Computed values

crystal & space group & system & functional & remark & defect formation energy [eV] \\
\hline
ScCuSnS3 & P21/m & neutral Sn interstitial, 36-atom cell, from the pure elements & MACE-MPA-0 (machine-learned potential) & doubtful: the cell, or its vacuum, may be too small for this result & 1.69 \\
HfTiN & C2/m & neutral Hf$_{\mathrm{i}}$ center, 36-atom cell, chemical potentials of the pure elements & PBEsol & doubtful: the cell, or its vacuum, may be too small for this result & 7.97 \\
Mg$_2$Cd$_3$ZnSe$_6$ & Cm & neutral Mg$_{\mathrm{i}}$ center, 36-atom cell, chemical potentials of the pure elements & r2SCAN & - & 0.92 \\
ordered SnS$_{1.25}$Te$_{0.75}$ & P3m1 & neutral V$_{\mathrm{Sn}}$ center (site 1 of 4), 36-atom cell, chemical potentials of the pure elements & r²SCAN+D3(BJ)+SOC & doubtful: it includes the strain energy of another functional's geometry & 5.04 \\
Mg$_4$Au$_2$In & R-3m & neutral Mg$_{\mathrm{i}}$ center, 28-atom cell, chemical potentials of the pure elements & revTPSS & doubtful: it includes the strain energy of another functional's geometry & -0.14 \\
Pd$_5$Bi$_2$ & P-1 & neutral Pd$_{\mathrm{i}}$ center, Bi-rich limit, 28-atom supercell & SevenNet-l3i5 (machine-learned potential) & - & 1.03 \\
Sc$_4$Au$_3$In & R-3m & neutral V$_{\mathrm{Au}}$ center (14-fold site), 32-atom cell, chemical potentials of the pure elements & r²SCAN+SOC & - & 2.24 \\
Li$_2$ScMnSe$_4$ & P2/m & neutral V$_{\mathrm{Se}}$ center (next to 3 Li, 2 Mn and 1 Sc), 32-atom cell, chemical potentials of the pure elements & r²SCAN+rVV10 & doubtful: it includes the strain energy of another functional's geometry & 1.27 \\
Ba8SrPt4 & P-1 & neutral Ba interstitial, 26-atom cell, from the pure elements & PBEsol & - & 0.69 \\
CaTiO$_3$ & Imma & neutral V$_{\mathrm{O}}$ center (3-fold site), 40-atom cell, chemical potentials of the pure elements & PBEsol & - & 5.43 \\
Y$_2$Au$_3$Al$_4$Sn & P-4m2 & neutral Al$_{\mathrm{Y}}$ center, 40-atom cell, chemical potentials of the pure elements & HSE06 & doubtful: it includes the strain energy of another functional's geometry & 3.67 \\
Ba6PtAu2Zn & R3 & neutral Pt interstitial, 30-atom cell, from the pure elements & r2SCAN & - & -1.68 \\
Sc3ZrCo8 & R3m & neutral Sc vacancy (next to 12 Co, 3 Sc and 1 Zr), 36-atom cell, from the pure elements & r2SCAN & - & -2.13 \\
SrPt$_2$Zn$_3$ & P6/mmm & neutral Sr$_{\mathrm{i}}$ center, 36-atom cell, chemical potentials of the pure elements & HSE06 & doubtful: it includes the strain energy of another functional's geometry & 3.32 \\
Y$_4$FeGa$_{12}$ & Im-3m & neutral Y$_{\mathrm{i}}$ center, 34-atom cell, chemical potentials of the pure elements & SevenNet-0 (machine-learned potential) & - & 0.71 \\
Ag$_2$CuInS$_4$ & I-4 & neutral Li$_{\mathrm{i}}$ center, 32-atom cell, chemical potentials of the pure elements & r²SCAN-L & doubtful: it includes the strain energy of another functional's geometry & -2.06 \\